Simulation summary

Crystal	Symmetry	Theory	Remark	Result
Al4As2PSb	I-4	MS1	-	direction-averaged hole mass mh (harmonic mean) 0.296 m₀
Cd2Mg2SeTe3	Pmm2	DFT-PBEsol	-	direction-averaged hole mass mh (harmonic mean) 0.296 m₀; shear modulus (VRH average) 13.20 GPa; E_Hill 35.74 GPa; Hill-averaged Poisson ratio 0.354; aggregate compressional wave velocity VP 3.495 km/s
Al3B2As5	Imm2	DFT (r2SCAN)	-	direction-averaged hole mass mh (harmonic mean) 0.228 m₀
Sr3Sc2O6	I4/mmm	DFT-PBEsol	-	direction-averaged hole mass mh (harmonic mean) 1.257 m₀; shear modulus (VRH average) 52.70 GPa; E_Hill 136.7 GPa; c11 172.3 GPa; c12 110.5 GPa
Ag3NbSe3Te	R3m	WC	-	direction-averaged hole mass mh (harmonic mean) 0.596 m₀
Zn2HgSTe2	Imm2	DFT-PBEsol	doubtful: the gap is so narrow that the bands may be inverted	direction-averaged hole mass mh (harmonic mean) 0.076 m₀
Ag2AlGaS3Te	P1	r2SCAN+D4	doubtful	direction-averaged hole mass mh (harmonic mean) 0.477 m₀
CuCNTe	R3m	DFT (r2SCAN)	-	direction-averaged hole mass mh (harmonic mean) 0.348 m₀
CaMg2PAs	P3m1	DFT (r2SCAN)	-	direction-averaged hole mass mh (harmonic mean) 0.351 m₀
Ca2MgTe3	P-3m1	HLE17	-	direction-averaged hole mass mh (harmonic mean) 0.461 m₀
LiNbO3-type MgTiO3	R3c	DFT-PBEsol	-	direction-averaged hole mass mh (harmonic mean) 1.851 m₀; shear modulus (VRH average) 84.95 GPa; E_Hill 218.9 GPa; c11 320.8 GPa; c12 129.9 GPa; c13 99.54 GPa
SrCaAl4O8	F-43m	MGGAC	-	direction-averaged hole mass mh (harmonic mean) 2.603 m₀
RbK3Na2P2	P3m1	DFT-PBEsol	-	direction-averaged hole mass mh (harmonic mean) 0.982 m₀; shear modulus (VRH average) 10.85 GPa; E_Hill 27.03 GPa; c11 36.25 GPa; c12 12.52 GPa
K6OSI2	Fm-3m	DFT-PBEsol	-	direction-averaged hole mass mh (harmonic mean) 1.127 m₀; shear modulus (VRH average) 9.09 GPa; E_Hill 23.16 GPa; c11 39.65 GPa; c12 5.81 GPa
Li2HgSiS3Te	Cm	r2SCAN+D3(BJ)-ATM	-	direction-averaged hole mass mh (harmonic mean) 0.975 m₀
HgAlSbTe	R3m	DFT (LDA)	-	direction-averaged hole mass mh (harmonic mean) 0.091 m₀
CaPdO3	P6322	DFT (r2SCAN)	doubtful	direction-averaged hole mass mh (harmonic mean) 3.056 m₀
Sn2OFBr	Cmme	DFT-PBEsol	-	direction-averaged hole mass mh (harmonic mean) 1.336 m₀; shear modulus (VRH average) 17.60 GPa; E_Hill 46.52 GPa; Hill-averaged Poisson ratio 0.321; aggregate compressional wave velocity VP 3.356 km/s
Al5P3Sb2	R3m	HLE17	-	direction-averaged hole mass mh (harmonic mean) 0.330 m₀
BaCaPd2O6	Amm2	DFT-PBEsol	doubtful	direction-averaged hole mass mh (harmonic mean) 2.496 m₀
PbHgS2	P3m1	DFT (r2SCAN)	-	direction-averaged hole mass mh (harmonic mean) 0.343 m₀
Ca2SnSe3	P-3m1	WC	-	direction-averaged hole mass mh (harmonic mean) 0.339 m₀
Sc2C3N6	C2/m	DFT-PBEsol	-	direction-averaged hole mass mh (harmonic mean) 1.118 m₀; shear modulus (VRH average) 57.33 GPa; E_Hill 149.2 GPa; Hill-averaged Poisson ratio 0.301; aggregate compressional wave velocity VP 8.266 km/s
InAl5AsSb5	P3m1	rev-vdW-DF2	-	direction-averaged hole mass mh (harmonic mean) 0.143 m₀